- Y3NiIn5, (10-10) film, about 13 Å thick (on the ordered crystal's own axes), with Cd for the outermost In: DFT (PBEsol) density of states within about 0.2 eV of the Fermi level 0.649 states/eV per atom
- Rb3NaMo2O8 (space group P-3m1): DFT (r2SCAN) lattice constant a 6.128 Å, lattice constant c 7.887 Å
- Ti3Si2Ge4 (space group C2): DFT (PBEsol) calculated band gap 0.0 eV
- FePt2Ni5 (space group Cmmm), neutral O interstitial, 32-atom cell: hybrid DFT (HSE06) (remark: doubtful) net spin moment of the cell 35.41 μB
- KCNSe (space group Pbcm): PET-OMAD-S (machine-learned potential) volume 22 Å³/atom
- CuEuOSe (space group P4/nmm): hybrid DFT (HSE06) largest spin moment on one atom 5.976 μB
- vanadium(IV) oxyfluoride (VOF2) (space group P21/c), substitutional As impurity at the O site (As_O), 1-in-8 replacement: r2SCAN+D3(BJ) net spin moment of the cell 11 μB, largest spin moment on one atom 1.608 μB
- Cu4Ag3LiBa4As8 (space group I-42m): DFT (PBEsol) density of states within about 0.4 eV of the Fermi level 0.372 states/eV per atom, shear modulus (Hill average) 37.97 GPa, Young's modulus (Hill average) 97.05 GPa, energy of mixing from BaAgCuAs2 and BaLiCuAs2 in the P4/nmm structure -7.461 meV/atom, Poisson's ratio (Hill average) 0.278, longitudinal speed of sound in a polycrystal 4.191 km/s
- BiSnAs3S7 (space group Cm): DFT (PBEsol) mean distance from Bi to its 6 nearest neighbours 2.839 Å, mean distance from As to its 6 nearest neighbours 2.634 Å
- ZnCu2GeS2Te2 (space group Fmm2): PET-MAD-S 1.6 (machine-learned potential) volume 23 Å³/atom
- Al2NiRh (space group P4/mmm): DFT (LDA) (remark: doubtful: it includes the strain energy of another functional's geometry) energy of formation -0.8 eV/atom
- EuCu2Si2 (space group I4/mmm): LDA (VWN) density of states within about 0.2 eV of the Fermi level 1.026 states/eV per atom, spin polarisation near the Fermi level 68.63 %, largest spin moment on one atom 6.535 μB
- FeCuI4 (space group C2), substitutional Ru impurity at the Fe site (Ru_Fe), 1-in-6 replacement: r2SCAN+rVV10 (remark: doubtful: a missing or small moment may come from starting with too little spin, or none) net spin moment of the cell 4 μB
- Bi2Sb2S3Te3, neutral S vacancy (next to 1 Bi and 2 Sb) in a sheet, 20-atom cell: LAK ionization energy 4.7 eV
- WTl3O3F3 (space group R3): PET-OMat-S (machine-learned potential) (remark: doubtful: it relaxed to a cell whose proportions differ from the given one's by over 8%) volume 20 Å³/atom
- KUO3 (space group Pm-3m): PBEsol+U net moment 0.2 μB/atom
- FeNb8 (space group Fmmm), (001) surface, film thickness 13.6 Å: HSEsol density of states within about 0.2 eV of the Fermi level 0.858 states/eV per atom
- ordered Ga0.75Al0.25P0.25As0.75 (space group P3m1): DFT (r2SCAN) calculated smallest direct gap 1.285 eV
- Pt7MnGe2 (space group I4/mmm), (100) surface, film thickness 5.9 Å: DFT (r2SCAN) surface energy 1.7 J/m2
- ordered IrIn0.2Ga0.8 (space group P4/mmm), (110) surface, film thickness 8.5 Å: HISS density of states within about 0.2 eV of the Fermi level 0.293 states/eV per atom
- V2Ti2C3N (space group R-3m): HLE17 density of states within about 0.2 eV of the Fermi level 0.537 states/eV per atom
- VNiO4 (space group C2/c), (110) surface, film thickness 4.5 Å: hybrid DFT (HSE06) largest spin moment on one atom 0.957 μB
- NbCsP2O8 (space group C2/m), neutral interstitial H atom (H_i), 36-atom host supercell: DFT (PBEsol) largest spin moment on one atom 0.194 μB
- Nb2Ti4CN5 (space group C2/m), (100) surface, film thickness 4.5 Å: hybrid DFT (HSE06) (remark: doubtful) density of states within about 0.2 eV of the Fermi level 0.320 states/eV per atom
- K3Cl2I (space group P-3m1), (11-20) surface, film thickness 6.9 Å: DFT (LDA) calculated band gap 3.2 eV
- Eu2H3Br (space group P-3m1), (11-20) surface, 7.9 Å film: HSEsol ionization energy 2.9 eV
- Bi3Te2Se2 (space group C2/m): PET-MAD-S 1.6 (machine-learned potential) energy of formation -0.3 eV/atom
- In8Se5S3 (space group Cm): GW (G₀W₀@r2SCAN) calculated band gap 1.5 eV
- K2Te3 (space group Pnma), Se substituting for Te (6-fold site), 1 in 24: hybrid DFT (HSE06) substitution energy 0.1 eV
- Ga2Pt2ScCa (space group P-3m1), neutral antisite Pt on the Ga sublattice (Pt_Ga), 36-atom host supercell: MS-PBEl density of states within about 0.4 eV of the Fermi level 0.554 states/eV per atom
- Ga2Mg6N (space group Fm-3m), (111) surface, film thickness 19.8 Å: DFT (LDA) density of states within about 0.2 eV of the Fermi level 0.405 states/eV per atom
- ordered InGaSn0.5Ge0.5Te3 (space group Amm2): HISS calculated band gap 0.0 eV